Computed values

the intermediate in the aqueous cleavage of the Si-Si bond of Si(OH)-Si at a corner of a ten-atom cage cut from silicon and capped with H, as on a (111) face (a cluster model of silicon) by HF with H3O⁺, 3 further explicit waters, etchant at 1 mol/L, its parts already together, associative path; at this point: adduct / ωB97M-V/SMD//B3LYP-D4 / Si-Si Wiberg bond order (bond to the leaving group): 0.94 / IAO partial charge of the central Si: 0.69 e / IAO charge on the leaving Si: 0.18 e / Si–F Wiberg index for the newly created bond: 0.34